formula & symmetry & system & functional & result \\
\hline
Mg$_{5}$ZnO$_{6}$ & #12 & ε$_{biax}$ = -1.2% in the (001) plane & PBEsol & maximum first-shell bond length around magnesium 2.133 Å; lattice strain Δd/d$_{0}$ of the (001) planes 0.852 % \\
MgCd$_{2}$ZnO$_{4}$ & #8 & uniaxial strain ∥ [100]: -1.5% & PBEsol & maximum first-shell bond length around magnesium 2.042 Å; ⟨ε$_{⊥}$⟩ 0.618 % \\
MgSiO$_{3}$ & #12 & ε$_{biax}$ = +1.5% in the (001) plane & PBEsol & maximum first-shell bond length around magnesium 2.288 Å; lattice strain Δd/d$_{0}$ of the (001) planes -0.528 % \\
ordered Mg$_{0.5}$Hg$_{0.5}$F$_{2}$ & #65 & ε$_{biax}$ = -1.6% in the (100) plane & PBE & maximum first-shell bond length around magnesium 2.061 Å; lattice strain Δd/d$_{0}$ of the (100) planes 0.966 % \\
kotoite (Mg$_{3}$B$_{2}$O$_{6}$) & - & - & PBEsol & maximum first-shell bond length around magnesium 2.156 Å \\
MgMnOSe & #6 & ε$_{biax}$ = +1% in the (010) plane & PBE & maximum first-shell bond length around magnesium 2.192 Å; lattice strain Δd/d$_{0}$ of the (010) planes -0.692 % \\
wadsleyite (Mg2SiO4) & Imma & -0.5% uniaxial strain along [001] & PBEsol & maximum first-shell bond length around magnesium 2.124 Å; ⟨ε$_{⊥}$⟩ 0.115 % \\
ordered Mg$_{0.5}$Zn$_{0.5}$O & #31 & ε$_{biax}$ = -0.8% in the (001) plane & PBE & maximum first-shell bond length around magnesium 1.991 Å; lattice strain Δd/d$_{0}$ of the (001) planes 0.771 % \\
MgSnO2 & Imma & -1.2% uniaxial strain along [010] & r2SCAN+D3(BJ) & maximum first-shell bond length around magnesium 1.981 Å; ⟨ε$_{⊥}$⟩ 0.486 % \\
Mg$_{2}$CuO$_{3}$ & #71 & uniaxial strain ∥ [010]: -1.6% & PBE & maximum first-shell bond length around magnesium 2.133 Å; ⟨ε$_{⊥}$⟩ 0.651 % \\
Mg$_{3}$Cd$_{3}$Zn$_{2}$O$_{8}$ & #25 & - & r2SCAN & maximum first-shell bond length around magnesium 2.304 Å \\
Mg$_{2}$CdCaSe$_{4}$ & #8 & ε$_{biax}$ = +1% in the (001) plane & r2SCAN & maximum first-shell bond length around magnesium 2.650 Å; lattice strain Δd/d$_{0}$ of the (001) planes -1.240 % \\
MgZn$_{2}$O$_{3}$ & #8 & ε$_{biax}$ = -0.75% in the (001) plane & LDA & maximum first-shell bond length around magnesium 1.950 Å; lattice strain Δd/d$_{0}$ of the (001) planes 0.880 % \\
MgCd2SnO4 & Amm2 & -1% uniaxial strain along [010] & r2SCAN+D3(BJ) & maximum first-shell bond length around magnesium 2.040 Å; ⟨ε$_{⊥}$⟩ 0.261 % \\
karrooite (MgTi$_{2}$O$_{5}$) & - & ε$_{biax}$ = -2% in the (001) plane & PBE & maximum first-shell bond length around magnesium 2.241 Å; lattice strain Δd/d$_{0}$ of the (001) planes 1.690 % \\
ordered Mg$_{0.75}$Cd$_{0.25}$F$_{2}$ & #65 & - & PBEsol & maximum first-shell bond length around magnesium 2.050 Å \\
Mg$_{2}$CuGeO$_{4}$ & #8 & uniaxial strain ∥ [001]: -0.75% & rev-vdW-DF2 & maximum first-shell bond length around magnesium 2.160 Å; ⟨ε$_{⊥}$⟩ 0.163 % \\
ordered Mg$_{0.25}$Cd$_{0.75}$S & #38 & - & PBE & maximum first-shell bond length around magnesium 2.489 Å \\
MgCdW$_{2}$O$_{6}$ & #31 & ε$_{biax}$ = -3.6% in the (010) plane & PBEsol & maximum first-shell bond length around magnesium 2.520 Å; lattice strain Δd/d$_{0}$ of the (010) planes 4.263 % \\
Mg$_{4}$Zn$_{3}$O$_{7}$ & #8 & uniaxial strain ∥ [001]: -3% & PBEsol & maximum first-shell bond length around magnesium 2.112 Å; ⟨ε$_{⊥}$⟩ 0.729 % \\
Mg$_{2}$SnSiN$_{4}$ & #5 & ε$_{biax}$ = +3.6% in the (001) plane & r2SCAN & maximum first-shell bond length around magnesium 2.178 Å; lattice strain Δd/d$_{0}$ of the (001) planes -2.982 % \\
Pb$_{4}$Mg$_{4}$S$_{7}$Se & #8 & ε$_{biax}$ = -1% in the (100) plane & PBEsol & maximum first-shell bond length around magnesium 2.645 Å; lattice strain Δd/d$_{0}$ of the (100) planes 1.012 % \\
MgGeO3 & C2/m & -2% biaxial strain in the (001) plane & PBEsol & maximum first-shell bond length around magnesium 2.086 Å; lattice strain Δd/d$_{0}$ of the (001) planes 0.918 % \\